DFT results

We ran BSE on r2SCAN on PHF4 (P21/c) and found that its P K-edge linear dichroism is 1.17 Mb and its energy of the first P K-edge peak below the conduction band minimum (BSE) is 6.5 eV.

When Ba2Ni3N2 (Cmce) is calculated with r2SCAN, the average volume per atom is 19.2 Å^3/atom.

We ran perturbation theory (r2SCAN) on NaSrHgBi (P42/mmc) (temperature: 300, bands: hse06, carriers: holes, doping: 19) and found that its high-frequency dielectric constant ε∞ used in the AMSET calculation is 22.5.

When LaBiO2Se (Cmcm) is calculated with r2SCAN, the modulus of rigidity (G) is 38 GPa and the elastic modulus is 99 GPa.

When Pr2Co2Al (C2/c) is calculated with r2SCAN (remark: 4f levels left out), the calculated bandgap energy is 0.00 eV.

When Hf4C3N (Pm-3m) is calculated with r2SCAN, the intermediate-to-maximum principal plasma frequency ratio is 1, the solar absorptivity of a planar surface is 53 %, the T_vis (daylight, 200 nm thick film) is 0.00 %, the localised surface plasmon Q factor (−ε1/ε2) for 555 nm light is 0.00, the reflectance (555 nm) is 33 % and the reflectance contrast between polarisations at 555 nm is 0 points.

We ran r2SCAN+rVV10 on Sb4SeS6 (P2) and found that its calculated density is 4.26 g cm⁻³, its signed distance to the hull of all other phases (positive above) is 66 meV/atom and its cohesive energy per atom is 3.16 eV/atom.

When V2MoO8 (Pmn21) (NM calculation) is calculated with r2SCAN+U, the calculated density is 3.71 g cm⁻³.

We ran r2SCAN's bands with HSE06's correction to the gap (with spin-orbit coupling) on sulvanite-type Cu3VTe4 (temperature: 300, carriers: electrons, doping: 19) and found that its calculated E_gap with SO coupling is 1.01 eV.

We ran r2SCAN on Mg2Hg (P4/nmm) and found that its calculated density is 6.35 g cm⁻³, its signed distance to the hull of all other phases (positive above) is 59 meV/atom, its cohesive energy per atom is 1.46 eV/atom and its electronic density of states at the Fermi level N(EF) is 0.39 per eV per atom.

We ran r2SCAN on MgGaF3 (P4mm) and found that its average volume per atom is 12.7 Å^3/atom.

We ran r2SCAN on MgSi2B6 (R3m) and found that its modulus of rigidity (G) is 51 GPa and its elastic modulus is 133 GPa.

We ran r2SCAN on CuBe3AlO5 (P3m1) and found that its calculated density is 4.10 g cm⁻³, its signed distance to the hull of all other phases (positive above) is 5 meV/atom and its cohesive energy per atom is 6.01 eV/atom.

When CuAlGeSiAs4 (I-4) is calculated with r2SCAN, the calculated density is 4.72 g cm⁻³, the signed distance to the hull of all other phases (positive above) is 3 meV/atom and the cohesive energy per atom is 3.65 eV/atom.

We ran r2SCAN+U on V2WO8 (P212121) and found that its E_f is -2.23 eV/atom.

Experiment gives SrSnO3 (Pnma) a density of 6.434 g/cm³ (perovskite, from unit-cell volume). When orthorhombic SrSnO3 (Pnma) is calculated with r2SCAN, the calculated density is 6.37 g cm⁻³, the signed distance to the hull of all other phases (positive above) is -39 meV/atom and the cohesive energy per atom is 5.20 eV/atom.